diamond cubic silicon [Fd-3m, No. 227], F-O pair (F_i–O_i), charge 0, spin 1/2, about Cs symmetry, nucleus: Si with 3 Si at 2.31 to 2.33 Å and 1 F at 2.40 Å, with the most spin; HSE06 (remark: this charge is never the stable one; the isotropic part lacks core polarization); principal ²⁹Si hyperfine value (smallest in size): -87.9 MHz; principal ²⁹Si hyperfine value (middle in size): -88.0 MHz; principal ²⁹Si hyperfine value (largest in size): -222 MHz